When Sn substituting for Ni at the (011) twin boundary in MnP-type NiSi (substituting for Ni 2.7 Å from the boundary plane, one solute atom per 0.66 nm²) is calculated with r²SCAN (remark: not checked against measurements), the solute segregation energy, referenced to a substitutional site in bulk NiSi (negative values favour segregation) is -0.22 eV.